Computed values

When the K_i defect in bixbyite scandium oxide is calculated with DFT-HSE06, the distance between K and its nearest neighbor O in the +1 charge state is 2.32 Å and the distance between K and its nearest neighbor O in the 0 charge state is 2.32 Å.
When the K_i defect in magnesium aluminate spinel is calculated with DFT-HSE06, the distance between K and its nearest neighbor O in the +1 charge state is 2.09 Å.